4H-silicon carbide in P6₃mc, Al_Si-Cl_C associate, 4H polytype, charge +1, spin 1/2, on the hexagonal site of C and the hexagonal site of Si, about Cs symmetry, nucleus: C with 4 Si at 1.83 to 1.91 Å, 1.83 Å from the atom with the most spin
functional: HSE06
isotropic ¹³C hyperfine coupling constant: 27.8 MHz
dipolar ¹³C hyperfine coupling constant T (A∥ = a_iso + 2T): 1.50 MHz
N↑ − N↓ in the atom's Voronoi cell: 0.028 electrons
local s-channel spin population (PAW-sphere projection): 0.004 electrons
site-projected net spin of p character (PAW sphere): 0.002 electrons

beta-silicon nitride, C_Si-Ge_Si associate, charge +1, spin 1/2, about C1 symmetry, nucleus: C with 3 N at 1.38 to 1.40 Å, part of the defect, 2.55 Å from the atom with the most spin
functional: DD-PBE0 on HSE06 geometries
isotropic ¹³C hyperfine coupling constant: 0.23 MHz
dipolar ¹³C hyperfine coupling constant T (A∥ = a_iso + 2T): 0.82 MHz
N↑ − N↓ in the atom's Voronoi cell: -0.001 electrons

cubic diamond (carbon), Mg_C-Hᵢ associate, charge 0, spin 1/2, about Cs symmetry, nucleus: C with 4 C at 1.47 to 1.56 Å, 1.47 Å from the atom with the most spin, mean of 2 alike
functional: PBEsol on HSE06 geometries
isotropic ¹³C hyperfine coupling constant: -8.01 MHz
dipolar ¹³C hyperfine coupling constant T (A∥ = a_iso + 2T): 2.19 MHz
N↑ − N↓ in the atom's Voronoi cell: 0.014 electrons

bixbyite indium(III) oxide, C_O-Sn_In associate, charge 0, spin 1/2, on the In site with 6 O at a mean 2.18 Å, about C1 symmetry, nucleus: C with 1 Sn at 2.12 Å and 3 In at 2.15 to 2.40 Å, part of the defect and with the most spin
functional: DD-PBE0 on HSE06 geometries
isotropic ¹³C hyperfine coupling constant: 57.2 MHz
dipolar ¹³C hyperfine coupling constant T (A∥ = a_iso + 2T): 58.0 MHz
N↑ − N↓ in the atom's Voronoi cell: 0.711 electrons

ferroelectric orthorhombic hafnia, C_O-C_O associate, charge -1, spin 1/2, on the O site with 4 Hf at a mean 2.18 Å and the O site with 4 Hf at a mean 2.18 Å, about C1 symmetry, nucleus: C with 1 C at 1.48 Å and 4 Hf at 2.14 to 2.45 Å, part of the defect, 1.48 Å from the atom with the most spin
functional: DD-PBE0 on HSE06 geometries
remark: the electron may be partly the host's own
isotropic ¹³C hyperfine coupling constant: -1.88 MHz
dipolar ¹³C hyperfine coupling constant T (A∥ = a_iso + 2T): 17.7 MHz
N↑ − N↓ in the atom's Voronoi cell: 0.209 electrons